Computed values

hexagonal NbMoSe₄ (P6̄m2, #187), vanadium on the molybdenum site, substitution level 1/4 / r²SCAN+D3(BJ) (remark: doubtful: the cells may differ in a second way, such as a distortion that only some of them made, so their differences needn't come from the stated change) / lattice constant a 3.389 Å / lattice constant c 12.84 Å / change in volume per atom 0.051 %
monoclinic Ru₅Rh₂ (C2/m, #12), iridium on the rhodium site, substitution level 1/10 / r²SCAN / lattice constant a 8.882 Å / lattice constant b 2.677 Å / lattice constant c 8.050 Å / mean distance from the doped site to its 12 nearest neighbours 2.688 Å / change in volume per atom 0.100 %
corundum-type indium oxide (R3̄c, #167), silicon on the indium site, 12.5% Si substitution / PBEsol / lattice constant a 5.435 Å / lattice constant c 14.40 Å / mean distance from the doped site to its 6 nearest neighbours 1.865 Å / change in volume per atom -4.007 %
trigonal MgCd₅Te₆ (P3m1, #156), copper on the cadmium site (site 4 of 5), substitution level 1/15 / r²SCAN / lattice constant a 4.588 Å / lattice constant c 22.62 Å / mean distance from the doped site to its 4 nearest neighbours 2.603 Å / change in volume per atom -1.921 %
monoclinic ordered Sc₀.₇₅In₀.₂₅N (P2/c, #13), lead on the indium site, substitution level 1/4 / r²SCAN / lattice constant a 5.599 Å / lattice constant b 6.478 Å / lattice constant c 5.609 Å / mean distance from the doped site to its 6 nearest neighbours 2.410 Å / change in volume per atom 1.807 %
trigonal InGa₅N₆ (P3m1, #156), silicon on the gallium site (site 1 of 5), 6.67% Si substitution / PBE / lattice constant a 3.265 Å / lattice constant c 16.11 Å / mean distance from the doped site to its 4 nearest neighbours 1.806 Å / change in volume per atom -0.287 %
monoclinic ordered Ge₀.₄Sn₀.₆ (C2/m, #12), arsenic on the germanium site (site 1 of 2), substitution level 1/12 / PBEsol / lattice constant a 7.646 Å / lattice constant b 4.409 Å / lattice constant c 18.15 Å / mean distance from the doped site to its 4 nearest neighbours 2.669 Å / change in volume per atom 0.556 %
rhombohedral yttrium scandate (R32, #155), fluorine on the oxygen site (site 1 of 2), substitution level 1/18 / r²SCAN / lattice constant a 5.609 Å / lattice constant c 14.61 Å / mean distance from the doped site to its 4 nearest neighbours 2.382 Å / change in volume per atom 1.072 %
orthorhombic TiSnS₄ (Imma, #74) / PBEsol / lattice constant a 6.853 Å / lattice constant b 7.304 Å / lattice constant c 10.16 Å / density 3.851 g/cm³ / mean distance to the nearest neighbour 2.454 Å / shortest distance between two atoms 2.417 Å
tetragonal SrPd₂Ge₂ (I4/mmm, #139), arsenic on the germanium site, 10% As substitution / r²SCAN / lattice constant a 4.405 Å / lattice constant c 10.27 Å / mean distance from the doped site to its 5 nearest neighbours 2.595 Å / change in volume per atom 0.003 %
ZrV2 (I41/amd), Ta substituting for Zr, under +2.4% of biaxial strain in the (001) plane, 12.5% Ta / PBEsol / lattice constant a 5.253 Å / lattice constant c 6.960 Å / mean distance from the doped site to its 16 nearest neighbours 3.003 Å / change in volume per atom -0.689 %
orthorhombic CuGaPCl (I2₁2₁2₁, #24) / PBE / lattice constant a 5.649 Å / lattice constant b 5.789 Å / lattice constant c 10.73 Å